First-principles data

Fe₆AsP₂ (space group P6̄) | revPBE (remark: doubtful: it includes the strain energy of another functional's geometry) | energy relative to the composition-weighted average of Fe₂P and Fe₂As in their P6̄2m forms -11.64 meV per atom